Simulation summary

oxygen vacancy (V_O) close to the interface between amorphous La2O3 and amorphous HfO2, interface 1, depth 2.3 Å into a-La2O3, 4 lanthanum neighbors; hybrid DFT (HSE06) (remark: one site in one model; not converged with the cell's size; this method missed its lab check); defect effective U parameter centered on charge state -1: 0.42 eV
near-interfacial germanium vacancy in a SiO2/Si0.75Ge0.25 heterostructure ((110) orientation, Si0.75Ge0.25 strained to match Si), in the Si0.75Ge0.25, 2.9 Å away from interface 1, site bonded to 1 germanium and 3 silicon atoms; DFT (r2SCAN) (remark: one site in one model; not converged with the cell's size; the same calculation in HSE06 missed its lab check); defect effective U parameter centered on charge state -1: 0.27 eV